{"compound": "CaCdPb", "space_group": "P-62m", "system": "on the lattice of CaCdSn", "method": "PBE+D3(BJ)", "DOS within ~0.2 eV of E_F [states/eV per atom]": 0.176}
{"compound": "ordered InSbSe₁.₅Te₁.₅", "space_group": "Imm2", "system": "-3% uniaxial strain along [001]", "method": "LDA", "DOS within ~0.2 eV of E_F [states/eV per atom]": 0.385, "energy difference ΔE with respect to the unstrained lattice [meV atom⁻¹]": 3.409, "uniaxial tensile stress (negative in compression) [GPa]": -1.358}
{"compound": "PdSn4", "space_group": "Ccce", "method": "PBE+rVV10L", "remark": "doubtful", "DOS within ~0.2 eV of E_F [states/eV per atom]": 0.420}
{"compound": "Ag₄In", "space_group": "P-6m2", "method": "PBE+D4", "DOS within ~0.2 eV of E_F [states/eV per atom]": 0.245}